LaZr$_{3}$Si$_{4}$ (Pm, No. 6), -1.5% biaxial strain in the (001) plane by DFT (r2SCAN) => unit-cell edge length a 5.429 Å, lattice parameter b 3.760 Å, c-axis lattice parameter 7.569 Å, density ρ 5.644 g/cc, average nearest-neighbour interatomic distance 2.616 Å, minimum first-shell coordination distance d$_{min}$ of Si 2.435 Å